Q: What does r2SCAN give for CaRu4B4 (space group I4_1/acd)?
A: The density is 7.81 g/cm³, the energy above competing phases is 44 meV/atom, the cohesive energy is 6.15 eV/atom and the states at Fermi level is 0.74 per eV per atom.

Q: What does r2SCAN give for FePd23Sb12Te12 (space group R3)?
A: The density is 8.95 g/cm³, the energy above competing phases is 19 meV/atom, the cohesive energy is 3.64 eV/atom and the states at Fermi level is 0.48 per eV per atom.

Task: estimate the r2SCAN result for Tm4Rh7Ge6 (space group Im-3m).
Answer: density 10.73 g/cm³, energy above competing phases -69 meV/atom and states at Fermi level 0.47 per eV per atom

Q: What does r²SCAN+U give for FeGa7Mo8O32 (space group Fmm2)?
A: The density is 5.92 g/cm³ and the energy above competing phases is 24 meV/atom.

Q: What does r2SCAN give for Ba7ZnTa32O88 (space group P312)?
A: The density is 8.01 g/cm³, the energy above competing phases is 18 meV/atom and the cohesive energy is 7.21 eV/atom.

Task: estimate the r2SCAN result for Ca24MnRu5O36 (space group P-3).
Answer: density 4.19 g/cm³, energy above competing phases 15 meV/atom and cohesive energy 5.56 eV/atom

Task: estimate the r2SCAN result for LaMg5Ni2 (space group Immm).
Answer: density 3.79 g/cm³, energy above competing phases 39 meV/atom, cohesive energy 2.84 eV/atom and states at Fermi level 0.63 per eV per atom

Task: estimate the r2SCAN result for YMnAl (space group Imma).
Answer: density 4.69 g/cm³, energy above competing phases -14 meV/atom, cohesive energy 4.04 eV/atom and states at Fermi level 0.80 per eV per atom

Q: What does r2SCAN give for CdZn7O8 (space group P3m1)?
A: The density is 5.89 g/cm³, the energy above competing phases is 23 meV/atom and the cohesive energy is 3.70 eV/atom.

Q: What does r2SCAN give for antiperovskite Y3SnC?
A: The density is 5.66 g/cm³, the energy above competing phases is -33 meV/atom, the cohesive energy is 5.43 eV/atom and the states at Fermi level is 0.44 per eV per atom.

Task: estimate the r2SCAN result for rhombohedral Sb (space group R-3m) (no spin).
Answer: density 6.40 g/cm³, cohesive energy 2.55 eV/atom and states at Fermi level 0.067 per eV per atom
When Sb (R-3m) is measured, the cohesive energy is 262 kJ/mol (atomisation energy). When Sb (grey, R-3m) is measured, the density is 6.69 g/cm³.

Task: estimate the r2SCAN result for Sc2CdN (space group P6_3/mmc).
Answer: density 5.28 g/cm³, cohesive energy 4.64 eV/atom and states at Fermi level 0.858 per eV per atom

Q: What does r²SCANh give for NbCd8GaSn4Ge2P16 (space group I-4) (no spin)?
A: The density is 4.69 g/cm³.

Q: What does r²SCAN+rVV10 give for YZrSn (space group P4/nmm)?
A: The density is 6.36 g/cm³, the energy above competing phases is -8 meV/atom, the cohesive energy is 5.33 eV/atom and the states at Fermi level is 0.65 per eV per atom.

Task: estimate the r2SCAN result for SrPd3Bi2 (space group C2/m).
Answer: density 9.81 g/cm³, energy above competing phases 12 meV/atom, cohesive energy 3.66 eV/atom and states at Fermi level 0.48 per eV per atom

Task: estimate the r²SCAN+rVV10 result for TmGaS3 (space group Ama2).
Answer: density 4.52 g/cm³ and energy above competing phases 40 meV/atom